Simulation summary

## BeAl2SiO6 (P21/c)
TASK results
computed TASK band gap indirectness (E_dir − Eg): 0.00 eV

## magnesium metaniobate (Pbcn, No. 60)
TASK results
computed TASK band gap indirectness (E_dir − Eg): 0.00 eV

## Na3AlTe3 (P2_1/c, No. 14)
TASK results
computed TASK band gap indirectness (E_dir − Eg): 0.12 eV

## zinc silicon nitride (I-42d, No. 122)
TASK results
computed TASK band gap indirectness (E_dir − Eg): 0.13 eV

## SrNd2Ga2O7 (P2_1/c, No. 14)
TASK results
remark: 4f levels left out
computed TASK band gap indirectness (E_dir − Eg): 0.00 eV

## LiAlC (R-3m, No. 166)
TASK results
computed TASK band gap indirectness (E_dir − Eg): 0.83 eV